First-principles data

α-quartz SiO2(0001) with a surface F density of 9.7 nm⁻², etch step (*O)2SiF2 + CHF3(g) → (*O)SiF3 + *OCHF2 (CHF3 breaking the Si-O back bond), periodic slab with a lateral area of 1.44 nm² / HSE06-D3(BJ)//r2SCAN+rVV10 (remark: not checked against measurements) / ΔE_ads prior to reaction (< 0 when bound) -0.14 eV / product energy relative to the separated reactants 1.40 eV / E(product) − E(separated reactants) at the best site found 0.92 eV
clean Si(100)-p(2×2) with buckled dimers, etch step SF6(g) → 3 F (each on 1 Si) + SF3 (on 1 Si) (SF6 breaking its S-F bond), lateral cell area of 1.18 nm² / rev-vdW-DF2//r2SCAN+rVV10 (remark: not checked against measurements) / ΔE_ads before reaction (negative if bound) -0.23 eV / reaction energy relative to the separated reactants -8.40 eV